Simulation summary

crystal  space group  case  theory  result
Ge₂Sc₂Te₅  P3̄m1, no. 164  arsenic substituting for tellurium (next to 6 Ge), 1/20 substitution  r2SCAN+rVV10  computed widest gap near the Fermi level 0.629 eV; computed gap between filled and empty levels 0.000 eV
spinel Ni₃O₄  -  -  r2SCAN  density of states within about 0.4 eV of the Fermi level 0.657 states/eV per atom
ordered In₀.₅Ga₀.₅As  P3m1, no. 156  (112̄0)-oriented surface, film 8.3 angstroms in thickness  BLYP  ionization potential 4.81 eV
ordered K₂Se₀.₂₅S₀.₇₅  Pm3̄m, no. 221  -  PET-OMat-S+D3(BJ) (machine-learned potential)  volume 33.9 Å³ per atom
GaSc₆Te₂  P6̄2m, no. 189  -  SCAN  density of states within about 0.4 eV of the Fermi level 0.990 states/eV per atom
Zn5SeTe4  Imm2  (100) surface, 8.5 Å film  PBE+D3  ionization potential 5.22 eV
CNTaV  Cm, no. 8  -  PBE  density 10.51 g/cm³; mean distance to the nearest neighbour 2.147 Å; lattice constant a 5.841 Å; lattice constant b 5.573 Å; lattice constant c 5.796 Å; β of the conventional cell 120.2 °
GeC7  P-43m  Ca substituting for Ge, 1 in 8  r2SCAN  net spin moment of the cell 2 μB; largest spin moment on one atom 0.571 μB
Bi₂Sb₂Se₅Te  -  nanosheet  LAK  ionization potential 5.79 eV
GeN₄SiSn  P2₁/m, no. 11  -  PBE  hole mass (harmonic mean over directions) 1.527 m_e
ordered W₀.₂₅Mo₀.₇₅N  P3̄m1, no. 164  neutral vacant nitrogen site (next to 3 Mo and 3 W), 32-atom simulation cell, with respect to the elemental phases  PBE  formation energy 1.02 eV
Al₂CuMg  Cmcm, no. 63  -  PBEsol  density of states within about 0.2 eV of the Fermi level 0.274 states/eV per atom